First-principles data

Q: What does r2SCAN+D3(BJ) give for MgAcSiBr (R$\bar{3}$m)?
A: The frequency of the lowest Γ-point optical mode (negative values denote imaginary frequencies) is 37.83 1/cm.

Q: What does r²SCAN give for Ag2CuSnS4 (Fmm2)?
A: The electronic DOS in a window of about ±0.4 eV centered on the Fermi energy is 0.528 states/eV per atom, the polycrystalline shear modulus in the Voigt-Reuss-Hill approximation is 16.78 GPa, the Young's modulus (Voigt–Reuss–Hill average) is 46.38 GPa, the Γ-point frequency of the computational cell's topmost phonon branch is 321.8 1/cm, the Hill-averaged Poisson ratio is 0.382 and the polycrystalline P-wave velocity is 4.219 km s⁻¹.

Q: What does r²SCAN give for SrCaCl4 (P4/nmm) (2 + 2 superlattice) (remark: doubtful)?
A: The m$_{h}$* (harmonic average over directions) is 1.078 m0.

Q: What does r²SCAN give for ordered In$_{0.2}$Ga$_{0.4}$Al$_{0.4}$Sb (R3m)?
A: The formation energy is -0.2 eV atom⁻¹.

Task: estimate the r²SCAN result for ordered Cs$_{0.25}$Rb$_{0.75}$Sr$_{0.5}$Ca$_{0.5}$As (Fmm2) (at 1.5 GPa).
Answer: theoretical lowest direct band-gap energy E$_{dir}$ 1.856 eV

Task: estimate the GGA-PBEsol result for RbKNaP (F-43m) (remark: doubtful).
Answer: average ε$_{∞}$ 7.054 and static refractive index n(0) averaged over directions 2.656

Task: estimate the r²SCAN result for Cs$_{2}$MgI$_{2}$Cl$_{2}$ (I4/mmm) (-1.5% uniaxial strain along [100]).
Answer: theoretical bandgap 4.1 eV

Q: What does rVV10 give for Sn$_{2}$HfSiO$_{6}$ (R3) (-2% biaxial strain in the (0001) plane) (remark: without LO-TO splitting)?
A: The highest-frequency Γ mode without LO–TO splitting is 692 1/cm.

Task: estimate the DFT-LDA result for Fe3PbGe2 (P-6m2).
Answer: net spin moment 1.0 Bohr magnetons per atom

Q: What does Stillinger-Weber (force field) give for Cd4HgSe5 (I-4)?
A: The frequency of the lowest Γ-point optical mode (negative values denote imaginary frequencies) is 82.18 1/cm.

Task: estimate the r²SCAN result for RbHS (Cmc2$_{1}$) (at 3 GPa) (remark: without LO-TO splitting).
Answer: highest-frequency Γ mode without LO–TO splitting 2410 1/cm

Task: estimate the PET-OMat-S (machine-learned potential) result for TiSn3S7Se (R3m).
Answer: polycrystalline shear modulus in the Voigt-Reuss-Hill approximation 23.07 GPa, Young's modulus (Voigt–Reuss–Hill average) 57.38 GPa, c$_{11}$ 68.39 GPa, c$_{12}$ 17.06 GPa, c$_{13}$ 22.89 GPa and c$_{33}$ 74.15 GPa